Simulation summary

## La₈PtAs₃Te₄ (space group R-3m, #166), neutral As vacancy defect, 32-site supercell
TM results
electronic DOS in a window of about ±0.4 eV centered on the Fermi energy: 0.677 states/eV per atom

## Sr₂Fe₂OSe₂F₂ (100) surface (space group I4/mmm, #139), film 8.0 angstroms in thickness
r²SCAN results
electronic DOS in a window of about ±0.2 eV centered on the Fermi energy: 0.140 states/eV per atom
spin polarization near the Fermi level: -99.92 %
maximum local spin moment: 3.555 μ_B